{"compound": "Nb2WCN2", "space_group": "Amm2", "system": "sheared by +3% between the [010] and [001] axes", "method": "PET-OMat-S (machine-learned potential)", "lowest optical phonon frequency at Γ (imaginary shown as negative) [cm-1]": 154.0}